Simulation summary

Calculations on an O atom (bonded to 3 Ga; 3.95 Å from the defect) at interstitial H (charge -1; as a hydroxyl; nearest metals Ga at 2.4 Å, Ga at 2.4 Å, In at 2.5 Å, In at 2.6 Å and Ga at 3.0 Å) in amorphous In-Ga oxide (In:Ga = 1:5) with HSE06 on r2SCAN geometries (remark: such values missed their lab check; a learned potential made the glass; metals trap two of the electrons, and in HSE06 such forms are almost never as stable as charge +1) yield a ¹⁷O QCC (C_Q) of 6.34 MHz.
With DFT-r2SCAN, we obtain for an Au dopant on a Hf site in ordered Hf0.5Zr0.5O2 (Pc) (polar orthorhombic phase, alternating Hf/Zr (001) layers, charge state -3) a Bader effective charge of an individual O atom at a distance of 2.1 Å from the defect center of -1.20 e, a Bader effective charge of an individual O atom at a distance of 2.3 Å from the defect center of -1.19 e, a q_Bader(O) averaged over 2 atoms 2.4 Å from the defect center of -1.26 e, a Bader effective charge of an individual O atom at a distance of 2.6 Å from the defect center of -1.29 e, a Bader effective charge of an individual O atom at a distance of 2.8 Å from the defect center of -1.27 e and a Bader effective charge of an individual O atom at a distance of 2.9 Å from the defect center of -1.30 e.